First-principles data

Calculations on ordered MgZr0.5Ti0.5 (P4mm, no. 99) with r2SCAN yield a 4d-projected local density of states at the Fermi level per eV per zirconium atom of 0.57 and a 3d-projected local density of states at the Fermi level per eV per titanium atom of 1.00.
With r2SCAN, we obtain for LaPd3S4 (Pm-3n) a reflectance at a wavelength of 450 nm of 37 %, a reflectance at a wavelength of 550 nm of 37 %, a reflectance at a wavelength of 633 nm of 42 % and a reflectance at a wavelength of 650 nm of 42 %.
Calculations on Ti4Al2CN (P-3m1) with r2SCAN yield a theoretical band-gap energy of 0.00 eV.
With r2SCAN, we obtain for La2Ga2Al (C2/m) a fractional change in magnetic moment per fractional change in volume of 0.22 and a modulus of hydrostatic compression of 55.6 GPa.